Q: What does r²SCAN+rVV10 give for a W atom (in C2H5F4W; bonded to 4 F and C, and to O of the surface) of the adsorbed product of the step O-WF5* + BEt3 → O-WEtF4* + BEt2F (earlier: WF6 binds at O-H and loses F as HF) on α-cristobalite SiO2(101) with 4.9 Q³ silanols/nm² (0.61 nm⁻² coverage) (remark: the product may have lower forms)?
A: The smallest bond length d(W–F) is 1.84 angstrom, the length of the longest tungsten–fluorine bond is 1.91 angstrom, the length of the W–C bond is 2.12 angstrom, the adsorbate–surface W–O bond length is 1.83 angstrom and the vertical offset Δz from the highest non-H atom of the pre-adsorption surface is 1.9 angstrom.

Q: What does r²SCAN+rVV10 give for a W atom (bonded to 6 F, and to O of the surface) of intact adsorbed WF6 on amorphous InGaZnO4 with 6.9 OH per nm² (coverage 0.86 per nm²) (remark: one small patch, and a learned potential made the glass; the surface is metastable, as it has a lower form; a bond of the surface opens)?
A: The smallest bond length d(W–F) is 1.85 angstrom, the length of the longest tungsten–fluorine bond is 2.06 angstrom, the adsorbate–surface W–O bond length is 1.78 angstrom and the vertical offset Δz from the highest non-H atom of the pre-adsorption surface is 1.1 angstrom.

Task: estimate the r²SCAN+rVV10 result for a W atom (in F4W; bonded to 4 F, and to Ru of the surface) of reacted WF6 (split into F4W (on Al and Ru) and 2 × F (on Al and Ru)) on bare RuAl(110) surface (1.00 nm⁻² coverage) (remark: other products may be lower).
Answer: smallest bond length d(W–F) 1.84 angstrom, length of the longest tungsten–fluorine bond 2.01 angstrom, adsorbate–surface W–Ru bond length 2.28 angstrom and vertical offset Δz from the highest non-H atom of the pre-adsorption surface 2.2 angstrom

Task: estimate the r²SCAN+rVV10 result for a W atom (bonded to 6 F, and to O of the surface) of intact adsorbed WF6 on Ru(0001)-(2×2) with 0.25 ML of O in hcp sites (0.99 nm⁻² coverage) (remark: partly dissociated, with a bond stretched by over 18%; a bond of the surface opens).
Answer: smallest bond length d(W–F) 1.85 angstrom, length of the longest tungsten–fluorine bond 2.19 angstrom, adsorbate–surface W–O bond length 1.79 angstrom and vertical offset Δz from the highest non-H atom of the pre-adsorption surface 2.2 angstrom